First-principles data

A (100)-oriented surface of BaIr₂As₂ (space group No. 139) (6.1 Å film) was studied in DFT-PBEsol, where its DOS within ~0.2 eV of EF equals 0.550 states/eV per atom.
A (100)-oriented surface of Mg₄AgCu (space group No. 97) (6.5 Å film) was studied in r²SCAN+rVV10 (remark: doubtful), where its DOS within ~0.2 eV of EF equals 0.415 states/eV per atom.
Y₄ScAg₅ (space group No. 123) was studied in HSE03, where its DOS within ~0.2 eV of EF equals 0.546 states/eV per atom.
A free-standing 2D crystal of NaOsOCl₄ (space group No. 12) (1 layer) was studied in v2-sregTM, where its DOS within ~0.2 eV of EF equals 0.613 states/eV per atom.